Simulation summary

## RbCdSbCl6 (P312)
HSE06+BSE results
binding energy of the lowest Q = 0 exciton: 1.046 eV
first bright exciton energy EX: 3.351 eV
n at 589 nm including e–h interaction: 2.079

## Bi1 Mg1 O6 Rh2 (#146), neutral vacant oxygen site (VO) (3-fold site), pure-element reservoirs, 40-atom supercell
hybrid DFT (HSE06) results
remark: doubtful: it includes the strain energy of another functional's geometry
ΔEf: 2.92 eV